First-principles data

| crystal | space group | method | result |
|---|---|---|---|
| Ag16PtTa15O48 | R-3 | r²SCAN | calculated density 9.30 g/cm^3; formation energy ΔE_cp relative to the most competing phases 16 meV per atom; cohesive energy per atom 5.95 eV/atom |
| anti-Ruddlesden–Popper Ba₄As₂O | - | r2SCAN+rVV10 | calculated density 5.23 g/cm^3; formation energy ΔE_cp relative to the most competing phases -26 meV per atom; cohesive energy per atom 4.36 eV/atom |
| Lu8Y7CrO24 | P-3m1 | r2SCAN0 | calculated density 7.20 g/cm^3; formation energy ΔE_cp relative to the most competing phases 139 meV per atom |
| LiSn₂Se₃ | Immm, no. 71 | r2SCAN+rVV10 | calculated density 5.61 g/cm^3; formation energy ΔE_cp relative to the most competing phases 25 meV per atom; cohesive energy per atom 3.46 eV/atom; N(E_F) 0.35 per eV per atom |
| ilmenite-type NiMnO₃ | - | r²SCAN | calculated density 5.77 g/cm^3; formation energy ΔE_cp relative to the most competing phases -54 meV per atom; cohesive energy per atom 5.03 eV/atom |
| BaPbTi₂O₆ | Amm2, no. 38 | r²SCAN | calculated density 6.82 g/cm^3; formation energy ΔE_cp relative to the most competing phases 3 meV per atom; cohesive energy per atom 6.09 eV/atom |
| Y₂NiSi | P2₁/m, no. 11 | r²SCAN | calculated density 5.12 g/cm^3; formation energy ΔE_cp relative to the most competing phases 33 meV per atom; cohesive energy per atom 5.06 eV/atom; N(E_F) 0.34 per eV per atom |
| MnPdTe₄ | C2/m, no. 12 | r2SCAN+rVV10 | calculated density 7.30 g/cm^3; formation energy ΔE_cp relative to the most competing phases 23 meV per atom; cohesive energy per atom 3.32 eV/atom; N(E_F) 0.39 per eV per atom |